DFT results

| crystal | system | theory | remark | surface formation energy [J m-2] | experiment |
|---|---|---|---|---|---|
| L21 Co2MnSi(110) | d_slab = 5.9 Å | r2SCAN | doubtful: it includes the strain energy of another functional's geometry | 2.51 | - |
| sphalerite TeZn(110) | d_slab = 6.5 Å | MACE-MPA-0 (machine-learned potential) | - | 0.21 | surface energy 0.56 J/m² ((110) face, fracture energy, fracture experiments) |